Q: What does PBEsol give for In4Bi3Sb (P-43m)?
A: The energy relative to the composition-weighted average of InSb and InBi in their F-43m forms is 3.440 meV/atom.